Calculations on RuAl (CsCl prototype), Σ5 (310)[001] symmetric tilt GB, Co on Al site (area per solute atom of 0.84 nm²) with PBEsol (remark: not checked against measurements; the host has moments that may be an artifact) yield a Rice-Wang change in work of separation per solute atom, solute left in its as-cleaved position (negative if embrittling) of 0.64 eV.
With HSE06 (relaxed in HSE06), we obtain for one Cl atom replacing one O atom in amorphous In-Ga oxide (In:Ga atomic ratio 3:1) (3-fold O site, pre-defect distances 1.84/1.88 Å to Ga and 2.18 Å to In) (remark: a learned potential made the glass; not checked against measurements; one site in one model) a reaction energy ΔE for V_O (charge 0) + ½Cl$_2$ → filled site (charge +1) with E$_F$ at the conduction band minimum (negative if favourable) of -1.71 eV and a reaction energy ΔE for V_O (charge +2) + ½Cl$_2$ → filled site (charge +1) with E$_F$ at the conduction band minimum (negative if favourable) of -1.52 eV.
Calculations on the aqueous cleavage of the Si-N bond of Si(NH2)2(OH)-NHSiH3 (a cluster model of silicon nitride) by water (3 further explicit waters, in pure water, associative path) with ωB97M-V/SMD//B3LYP-D4 (remark: this method missed its lab check) yield a free energy of the pre-reaction complex with respect to the isolated reactants at 25 °C of 25.5 kJ mol⁻¹, a relative Gibbs energy of TS1 (Si-O formation, 25 °C, separated reactants taken as zero) of 58.7 kJ mol⁻¹, a relative Gibbs energy of intermediate 1 (adduct, 25 °C, separated reactants = 0) of 56.0 kJ mol⁻¹, a ΔG of the second intermediate vs. separated reactants (adduct, 25 °C) of -4.7 kJ mol⁻¹, a relative Gibbs energy of the third transition state (hydrogen transfer, 25 °C, separated reactants = 0) of 32.0 kJ mol⁻¹ and a G$_{rel}$ of the 3rd intermediate (adduct, T = 25 °C, zero at isolated reactants) of 30.7 kJ mol⁻¹.
With rev-vdW-DF2 on r²SCAN+rVV10 geometries, we obtain for one Co adatom on freestanding perfect h-BN monolayer with the in-plane lattice expanded by 6% biaxially (remark: the same calculation in r2SCAN+rVV10 missed its lab check) a −ΔE$_{ads}$ at the most stable site, relative to the free atom of 0.79 eV and an energy at the top of the pass-through barrier, relative to the atom far from the sheet of 0.91 eV.